Calculated properties

Compound; Space group; Case; experiment; Theory; Remark; Formation energy [eV/atom]
NiGaSn2O6; R3, No. 146; -; -; r2SCAN+rVV10; doubtful: it includes the strain energy of another functional's geometry; -1.7
CaInO2Cl; C2/m, No. 12; -; -; MACE-MPA-0+D3(BJ) (machine-learned potential); -; -2.3
MgPbSSe; P-6m2, No. 187; -; -; hybrid DFT (HSE06); -; -0.9
Sb4S2SeTe3; Cm; -; -; r2SCAN+D3(BJ); -; -0.2
HgAlGa3Sb4Te; Pm, No. 6; -; -; DFT (r2SCAN); -; -0.2
Ca3AuIn3SiGe; P-6; -; -; optB88-vdW; doubtful: it includes the strain energy of another functional's geometry; -0.6
Y3Sc2AlIn2N8; P2/m; -; -; MACE-MPA-0 (machine-learned potential); -; -1.1
Y2C3N6; C2/m, No. 12; -; -; DFT (r2SCAN); -; -1.0
strontium orthosilicate (Sr2SiO4); Fddd, No. 70; -; Sr2SiO4 (phase not stated): formation enthalpy -3.4121 eV/atom (298 K); vdW-DF-cx; doubtful: it includes the strain energy of another functional's geometry; -3.2
AgSnBi; F-43m; -; -; DFT (r2SCAN); -; 0.1
ordered NbAs0.5P0.5; Imm2, No. 44; -; -; rMS-RPBEl; doubtful: it includes the strain energy of another functional's geometry; -0.9
CdCl2-type magnesium dichloride; -; sheet, number of layers: 1; -; rSCAN; doubtful: it includes the strain energy of another functional's geometry; -2.2